Simulation summary

Task: estimate the PBE result for a slab cut parallel to the (010) plane of TiGe₂ (thickness: approx. 11 Å).
Answer: work function Φ 4.53 eV

Task: estimate the r2SCAN+D3(BJ) result for an isolated sheet of Zn₃SiSe in P3m1 (2-layer) (remark: doubtful).
Answer: work function Φ 4.67 eV